r2SCAN+U gives MnTiV2O6 (P1) an electron effective mass of 5.90 m0. r2SCAN meta-GGA gives Na3LiTc2O6 (C2/m) an electron effective mass of 6.30 m0. r2SCAN meta-GGA gives BaGa₂Sb₂O₇ (R32, No. 155) an electron effective mass of 0.97 m0. r2SCAN+U predicts that TiV₃Sb₂(PO₄)₆ (P1, No. 1) has an electron effective mass of 27.00 m0. r2SCAN+rVV10 predicts that C7H14N4O3 (P-1) has an electron effective mass of 2.40 m0. r2SCAN+U gives Na₂BaCrO₄ (I4̄2m, No. 121) an electron effective mass of 5.10 m0. r2SCAN+rVV10 predicts that SrThAs₂ (R3̄m, No. 166) has an electron effective mass of 0.29 m0. r2SCAN meta-GGA gives Ca₃PdAs₂ (Pnma, No. 62) an electron effective mass of 0.81 m0.